| formula | symmetry | case | method | remark | E − E(Pm order, 46% unlike pairs) [meV atom⁻¹] |
|---|---|---|---|---|---|
| Al₄AsPSb₂ | Fmm2 | - | PW91 | doubtful: it includes the strain energy of another functional's geometry | -0.957 |
| ordered InP₀.₃₇₅As₀.₆₂₅ | Pm | Pm ordered phase, 33% dissimilar pairs | HSE | doubtful: it includes the strain energy of another functional's geometry | -0.075 |
| ordered Mg₀.₃₇₅Zn₀.₆₂₅O | Pm | Pm ordered phase, 42% dissimilar pairs | LDA | - | 0.667 |